Computed values

We ran rev-vdW-DF2 on solid Pt(C12H27O4Si)(cod)(Me) (C12H27O4Si has SMILES CC(C)(C)O[Si]([O-])(OC(C)(C)C)OC(C)(C)C) (molecular crystal, space group P21/c, 4 formula units per primitive cell) and found that its average platinum–oxygen bond length is 2.007 Å, its average platinum–carbon bond length is 2.173 Å, its minimum intermolecular C–H distance is 2.68 Å, its closest approach of hydrogen atoms in different molecules is 2.21 Å, its closest approach of carbon atoms in different molecules is 3.47 Å and its minimum intermolecular Pt–C distance is 3.79 Å.